Ag3Zn6Ga2 (C2/m)
functional: r²SCAN
hyperbolic window width: 0.00 eV
average interband ε₂ between 800 and 2500 nm: 81

CaAu2Zn2In intermetallic (P-3m1)
functional: r²SCAN
hyperbolic window width: 0.00 eV
average interband ε₂ between 800 and 2500 nm: 32

magnesium iridium boride (Mg3Ir5B2) (P4/mbm)
functional: r²SCAN
hyperbolic window width: 0.00 eV
average interband ε₂ between 800 and 2500 nm: 25

Hf2PdGa intermetallic (P4/mmm)
functional: r²SCAN
hyperbolic window width: 0.00 eV
average interband ε₂ between 800 and 2500 nm: 36

WPd4Cu intermetallic (Pmmm)
functional: r²SCAN
hyperbolic window width: 0.00 eV
average interband ε₂ between 800 and 2500 nm: 44

MgPtZn2 intermetallic (Pmmn)
functional: r²SCAN
hyperbolic window width: 0.00 eV
average interband ε₂ between 800 and 2500 nm: 36

YPd2Zn10 (Fmmm)
functional: r²SCAN
hyperbolic window width: 0.00 eV
average interband ε₂ between 800 and 2500 nm: 56

Y5Au2Bi (I4/mcm)
functional: r²SCAN
hyperbolic window width: 0.00 eV
average interband ε₂ between 800 and 2500 nm: 33

cobalt palladium antimonide (CoPdSb) (P4/nmm)
functional: r²SCAN
hyperbolic window width: 0.00 eV
average interband ε₂ between 800 and 2500 nm: 36

Ta7In intermetallic (Cmmm)
functional: r²SCAN
hyperbolic window width: 0.00 eV
average interband ε₂ between 800 and 2500 nm: 48

YSc3Pd2 intermetallic (Pmc21)
functional: r²SCAN
hyperbolic window width: 0.00 eV
average interband ε₂ between 800 and 2500 nm: 30

ScHf2Pd2 intermetallic (P4/mbm)
functional: r²SCAN
hyperbolic window width: 0.00 eV
average interband ε₂ between 800 and 2500 nm: 47